LAK ΔSCF on r2SCAN geometries predicts that an O atom (of a hydroxyl; neighbours Ga at 1.95 Å (which has 4 O), In at 2.40 Å (6 O), In at 2.58 Å (6 O); H at 0.989 Å; 0.99 Å from the defect) at interstitial H (charge -1; as a hydroxyl; nearest metals Ga at 2.4 Å, In at 2.8 Å, In at 3.0 Å, In at 3.1 Å and In at 3.1 Å) in amorphous 10:1:1 indium-gallium-zinc oxide (remark: a learned potential made the glass; metals trap two of the electrons, and in HSE06 such forms are almost never as stable as charge +1; includes a lasting rearrangement of the glass; without the cell's charged background, about 0.2 eV higher per unit of positive charge) has a core-level O 1s binding-energy shift (relative to its element's mean in the defect-free film) of 1.46 eV. PBE0-D3(BJ)/SMD//B3LYP-D4 with no outer waters gives 1:1 complex formation in water (MoO(OH)₃(H₂O) + NH₃ ⇄ MoO(NH₃)(OH)₃(H₂O)) (remark: not checked against measurements, and ωB97M-V/SMD's mean absolute error on binding constants is 8.1 log units) a log10 of the equilibrium constant at 25 °C of 3.6. rev-vdW-DF2//r2SCAN+rVV10 predicts that the reaction SiHCl3(g) → SiHCl2* + Cl* (dissociative adsorption) at the two atoms of one dimer (bare Si and bare Si) on Si(001)-(2×1):Br surface, apart from the reacting sites (2.36 nm² cell) (remark: r2SCAN+rVV10 missed its lab check on barriers) has an activation barrier (from the adsorbed state) of 0.31 eV, a transition-state energy (relative to the separated reactants) of -0.25 eV, a reverse barrier of 1.53 eV and an overall barrier (largest rise from any state to a later one) of 0.31 eV. DFT (r2SCAN) gives an Cu atom inserted into amorphous Hf₂Si₂O₅N₂ (charge 0, mean over cells) (remark: not checked against measurements; a learned potential made the glass; charge or spin leaves the guest in some cells) a barrier to migrate 10 Å from its lowest site of 1.63 eV.